A barium dopant on a hafnium site in 1T-HfS$_{2}$ in P$\bar{3}$m1 was studied in DD-RSH-CAM, where its highest stable charge equals 2 e.
Nickel at an interstitial site in MgAl$_{2}$O$_{4}$ spinel in Fd$\bar{3}$m was studied in DD-RSH-CAM (remark: a lower state may be missing; the carriers may be the host's own; a charge may not be stable; this method missed its lab check), where its highest stable charge equals 4 e.
Within DD-RSH-CAM, a rhodium dopant on an aluminum site in ordered AlSb$_{0.125}$As$_{0.875}$ in F$\bar{4}$3m (an ordered alloy, on the 16e site with 3 As + 1 Sb neighbours at a mean 2.49 Å) (remark: a charge may not be stable) is found to have a highest stable charge of 2 e.
Within HSE06, Sc on Zn's site in ZnTe in F-43m (remark: this method missed its lab check) is found to have a highest stable charge of 1 e and a lowest stable charge of 0.00 e.